Calculated properties

r²SCAN with HSE06 band edges run on ZrO2 (P42/nmc), interstitial Cu (remark: a lower state may be missing; less sure for a partly filled d or f shell; the host's gap may be too narrow) finished: (2+/3+) level relative to the valence band maximum = 1.45 eV, (2+/3+) level's depth below the conduction band minimum = 4.26 eV, (+/2+) level relative to the valence band maximum = 2.23 eV, (+/2+) level's depth below the conduction band minimum = 3.48 eV, (-/+) level relative to the valence band maximum = 5.02 eV, (-/+) level's depth below the conduction band minimum = 0.68 eV
DD-r²SCAN run on monoclinic HfO2 (P21/c), C on O's site next to Ti on Hf's site, in its lowest form at each charge (remark: its two charges lie on unlike sites or axes; not checked against measurements) finished: (2+/4+) level relative to the valence band maximum = 2.69 eV, shift per unit pressure of the (+4/+2) defect level measured from the valence band edge, ET − EV = -20 meV/GPa, pressure coefficient of the depth of the (+4/+2) charge transition level below the conduction band edge = 28 meV/GPa
HISS run on diamond cubic Si (Fd-3m), Ni on Si's site, net spin 1 μB at charge -1 and 2 μB at charge -2 (remark: the spin is unsure; this method missed its lab check) finished: (2-/-) level relative to the valence band maximum = 1.12 eV, (2-/-) level's depth below the conduction band minimum = 0.30 eV [expt.: Si (Fd-3m): defect level above the valence band 0.76 eV (for Ni, acceptor, second of two levels), defect level below the conduction band 0.07 eV (for Ni, substitutional, double acceptor (-/2-), activation enthalpy, DLTS)]
r²SCAN with HSE06 band edges run on 4H-SiC (P63mc), substitutional Li on the Si site, site 2a, first coordination shell 4 × C, average site–C distance 1.88 Å (remark: the host's gap may be too narrow) finished: acceptor ionization energy (-/0) = 1.29 eV, (-/0) level's depth below the conduction band minimum = 1.84 eV, (2-/-) level relative to the valence band maximum = 1.74 eV, (2-/-) level's depth below the conduction band minimum = 1.40 eV
r2SCAN run on hexagonal La2O3, substitutional Sb on the La site, charge-state-specific ground-state geometry (remark: not checked against measurements) finished: (0/2+) level relative to the valence band maximum = 1.71 eV, shift per unit pressure of the (+2/0) defect level measured from the valence band edge, ET − EV = -8 meV/GPa, pressure coefficient of the depth of the (+2/0) charge transition level below the conduction band edge = 10 meV/GPa
DD-r²SCAN run on InGaZnO4 (P2/m), N on O's site next to Si on Ga's site, with its cations ordered, in its lowest form at each charge (remark: not checked against measurements) finished: (0/+) level relative to the valence band maximum = 2.16 eV, shift per unit pressure of the (+1/0) defect level measured from the valence band edge, ET − EV = -16 meV/GPa, pressure coefficient of the depth of the (+1/0) charge transition level below the conduction band edge = 39 meV/GPa
r2SCAN run on Be_i in amorphous SiO2, energetically preferred site of each cell, arithmetic mean over cells (remark: not checked against measurements; a learned potential made the glass) finished: (0/2+) level relative to the valence band maximum = 2.77 eV
G0W0 from r²SCAN + r²SCAN relaxation energies run on cuprite (Cu2O), substitutional Sn on the Cu site (remark: spin-orbit coupling matters here, and is left out; a charge may not be stable; the carriers probably lie mostly on the host's atoms; not converged with the cell's size; not checked against measurements) finished: acceptor ionization energy (-/0) = 1.63 eV